Calculations on CaCoNiGa2 (P42/mmc) (on the lattice of CaCoNiSi2) with DFT (PBEsol) yield a spectral reflectance at 589 nm of 54.49 %, a real part of the complex refractive index at 589 nm of 2.508, an optical extinction coefficient at a wavelength of 589 nm of 3.121, a real part of the complex refractive index at 193 nm of 1.738 and an optical extinction coefficient at a wavelength of 193 nm of 1.582.
Calculations on Cs2CaPb2Te4 (C2/m) with HSE06 hybrid DFT yield a calculated energy gap of 1.35 eV.
With DFT (PBEsol), we obtain for B2PAs (R3m) (+1.2% biaxial strain in the (10-10) plane) (remark: without LO-TO splitting) a highest Γ-point phonon frequency of 751 1/cm.
With SevenNet-l3i5 (machine-learned potential), we obtain for TiCo4Pt (F-43m) (-1% biaxial strain in the (111) plane) an elastic strain energy of -2.481 meV atom⁻¹ and an average in-plane stress (tensile positive) of -1.989 GPa.